(-111)-oriented ordered SnSe1.5S0.5 surface (P-1), outermost layer 2 Se, subsurface 2 Sn, from the bulk band edges by HSE06 → E_vac − E_CBM 5.38 eV